DFT results

At the GGA-PBEsol level, rhombohedral Ni<sub>5</sub>CuSb<sub>2</sub> in R-3m (R-3m ordering, 100% unlike pairs) shows a volume of 12.7 Å³/atom. According to r²SCAN, rhombohedral Sn<sub>2</sub>Cd<sub>3</sub>Se<sub>3</sub>Te<sub>2</sub> in R3m has a volume of 34.7 Å³/atom.